Formula  Symmetry  Method  Result  expt.
Ti4Mo3Pd  Pmmm, no. 47  r2SCAN meta-GGA  single-crystal elastic constant C44 75.1 GPa; single-crystal elastic constant C55 38.4 GPa; single-crystal elastic constant C66 36.7 GPa  -
C6H12FeN8O8  P-1, no. 2  r²SCAN+rVV10 shifted to the HSE06 gap  direct absorption onset at α = 1 μm⁻¹ 2.90 eV; calculated absorption edge offset above Eg 0.01 eV; direct absorption onset at α = 10 μm⁻¹ 2.92 eV; direct contribution to the absorption coefficient at 589 nm 0.00 per μm; photovoltaic efficiency limit of a 0.5 μm film from direct optical transitions 5.8 %  -
chalcopyrite AgGaS2  I-42d, no. 122  r2SCAN meta-GGA  bulk/shear modulus ratio 3.38; longitudinal sound velocity vL 4.52 km/s; S-wave velocity VS 2.08 km/s; average sound velocity 2.35 km/s; Debye temperature θD 251 K; lower limit of lattice thermal conductivity 0.63 W/(m·K)  Debye temperature 255 K (T -> 0 K)
BaRhSi3  I4mm  r2SCAN meta-GGA  real permittivity ε′ at 633 nm -7.0; Im(ε) at 633 nm 12  -